Computed values

According to DD-r²SCAN, the As_{Ge}–V_{Ge} pair in rutile GeO2 (P42/mnm) (in its lowest form at each charge) (remark: not checked against measurements) has a lowest principal value of the elastic dipole (positive if it expands the crystal) (charge -3, Fermi level at the valence band top) of 3.3 eV, a middle principal value of the elastic dipole (positive if it expands the crystal) (charge -3, Fermi level at the valence band top) of 9.0 eV and a highest principal value of the elastic dipole (positive if it expands the crystal) (charge -3, Fermi level at the valence band top) of 13.0 eV.